Crystal & System & Method & Remark & Equilibrium charge state over the entire bandgap of amorphous InGaZnO₄ [e] \\
\hline
tin substituting for gallium near the interface of amorphous SiO₂ on amorphous InGaZnO₄, model 2 & 4.8 Å into the amorphous InGaZnO4 from interface 1, at a site bonded to 5 O & HISS & one site in one model; shallow levels aren't counted & 1 \\